Computed values

PET-OMAD-S+D3(BJ) (machine-learned potential) gives InGaS2Se (No. 36) a cell volume per atom of 22.0 Å³/atom.